DFT results

Calculations on Pt on Ge's site in diamond-cubic Ge (Fd-3m) with DFT-HSE06 (remark: an unsure finite-size correction; unreliable, as a larger cell changes the relaxation energy greatly; this method missed its lab check on levels) yield a structural relaxation energy after a defect of charge -1 captures a hole of 0.12 eV. Calculations on an interstitial Au atom (Auᵢ) in tetragonal TiTaN₂ (I4₁/amd) (an ordered alloy) with optB86b-vdW on r2SCAN geometries (remark: not checked against measurements; it pushes an atom of N off its site) yield a heat of solution of Au from bulk gold of 10.38 eV. Calculations on the aqueous conversion of [Zr(C2H3O2)2(OH)3]⁻ (distorted pentagonal bipyramidal, singlet, ligand bound by 4 carboxyl O) to [Zr(C2H3O2)2(OH)3(H2O)]⁻ (octahedral, singlet, ligand bound by 2 carboxyl O) (balanced by liquid water; ligand, in any protonation state: acetate) with r2SCAN-D4/SMD//B3LYP-D4 with no outer waters (remark: not checked against measurements) yield a standard Gibbs energy change (ΔG°, 25 °C) of -0.9 kJ/mol. With DFT-r2SCAN, we obtain for an H atom (neighbours In at 1.75 Å (which has 4 O), In at 2.37 Å (4 O); nearest O at 2.58 and 2.71 Å) at an O vacancy with one H 2.1 Å away (charge -1; as H on metal; the missing O was bonded to 3 In; the metals nearest to the vacant site are In at 1.7 Å, In at 1.8 Å, In at 2.2 Å, In at 3.6 Å and In at 3.9 Å) in amorphous indium zinc oxide with an atomic In:Zn ratio of 5:1 (remark: such values missed their lab check, which had only other elements; a learned potential made the glass; the structure isn't a minimum in HSE06; metals trap two of the electrons, and in HSE06 such forms are almost never as stable as charge +1) a ²H quadrupolar coupling constant (C_Q) of 0.049 MHz and an EFG asymmetry parameter η of 0.29. With r2SCAN+rVV10 on rev-vdW-DF2 geometries, we obtain for an ordered monolayer of the phosphonic acid C4H11O3P (R-PO(OH)2 → RPO3* + H2, R = butyl) on clean Rh(111) single-crystal surface (4.6 molecules per nm², 2 per cell) (remark: this kind of calculation missed its lab check; such changes were mostly too negative) a work function shift relative to the uncoated surface of -0.95 eV. Calculations on a Ga atom (bonded to 4 O; 2.52 Å from the defect) at interstitial H (charge +1; as a hydroxyl; nearest metals Ga at 2.4 Å, Ga at 2.5 Å, Zn at 2.6 Å, Zn at 2.7 Å and Ga at 2.9 Å) in amorphous In-Ga-Zn oxide (In:Ga:Zn = 1:3:6) with DFT-r2SCAN (remark: such values missed their lab check; a learned potential made the glass) yield a quadrupole interaction constant C_Q of the ⁷¹Ga nucleus of 17.9 MHz and an EFG asymmetry parameter η of 0.74. With LAK on r2SCAN geometries, we obtain for an O atom (bonded to 2 In and 1 Ga; 3.48 Å from the defect) at interstitial H (charge -1; as a hydroxyl; nearest metals Zn at 2.3 Å, Zn at 2.4 Å, In at 2.4 Å, Zn at 2.5 Å and Ga at 3.3 Å) in amorphous In-Ga-Zn oxide (In:Ga:Zn = 2:1:2) (remark: such values missed their lab check; a learned potential made the glass; it may ionize in a larger cell; metals trap two of the electrons, and in HSE06 such forms are almost never as stable as charge +1) a nuclear quadrupole coupling constant C_Q of ¹⁷O of 4.88 MHz. Calculations on hexagonal IrAl₃ (P6₃/mmc) (Na3As-type structure, in shear on (11-20) along [1-100], other stresses relaxed) with DFT-r2SCAN (remark: this method missed its lab check) yield an ideal shear strength (first maximum of the true stress) of 8.68 GPa and a ratio of ideal shear strength to shear modulus of 0.226. Calculations on the reaction SiH3Br* → SiH3* + Br* on Mo/Si-terminated tetragonal MoSi2(110) with harmonic transition-state theory on rev-vdW-DF2 (remark: this method missed its lab check on barriers; it probably has a faster way to split) yield a log10 of the forward rate constant in s⁻¹ at 200 °C of 11.8, a log10 of the forward rate constant in s⁻¹ at 300 °C of 11.9, a log10 of the forward rate constant in s⁻¹ at 400 °C of 12.0, a log10 of the reverse rate constant in s⁻¹ at 300 °C, per site at unit coverages of 10.6 and a reactive sticking coefficient at 300 °C (log10) of 0.0. Calculations on interstitial Na in diamond cubic Si (Fd-3m) (charge +1, Td symmetry, local vibrational mode: the only one, mostly of atoms other than the defect's Na, 3-fold degenerate) with DFT-r2SCAN (remark: may depend on the cell's size and k-points) yield a largest single-atom fractional contribution to the mode kinetic energy among the 4 Si neighbors 2.51 Å away from the Na of the defect of 0.15, a 2nd largest fractional contribution to the mode kinetic energy among the 4 Si neighbours 2.51 Å away from the Na of the defect of 0.13, a mode KE fraction on one Si at 2.51 Å from defect Na (3rd highest of 4 values) of 0.09, a 4th largest fractional contribution to the mode kinetic energy among the 4 Si neighbours 2.51 Å away from the Na of the defect of 0.08, a fraction of the mode's kinetic energy on a nearby Si atom (largest contribution among 4 such atoms) of 0.07 and a normalized kinetic energy distribution (KED) weight of the Si atom contributing 2nd most to the mode out of 4 nearby of 0.06. With harmonic transition-state theory on rev-vdW-DF2, we obtain for the reaction WCl6* → WCl5* + Cl* on Si-terminated tetragonal WSi2(112) precovered with 7.2 H per nm² (1.24 nm² cell) (remark: this method missed its lab check on clean surfaces' barriers; the layer rearranges into a higher form than its reference, and a lower one may exist; a ligand has nearly left the adsorbed molecule; no saddle, and the path may rise further; may be too fast, as any rise to the separated fragments isn't counted) a log10 of the forward rate constant in s⁻¹ at 200 °C of 10.4, a log10 of the forward rate constant in s⁻¹ at 300 °C of 10.8 and a log10 of the forward rate constant in s⁻¹ at 400 °C of 11.0. Calculations on Hg on Si's site in alpha-quartz SiO2 (P3221) (charge +1, spin 3/2, about C1 symmetry, nucleus: Si with 4 O at 1.59 to 1.67 Å, 1.67 Å from the atom with the most spin) with DD-PBE0 on HSE06 geometries (remark: a lower, rearranged state exists; the ground state is unsure; the isotropic part lacks core polarization) yield an isotropic ²⁹Si hyperfine parameter A_iso of 13.6 MHz and an axial component b of the ²⁹Si hyperfine tensor (A∥ = a + 2b) of -0.30 MHz.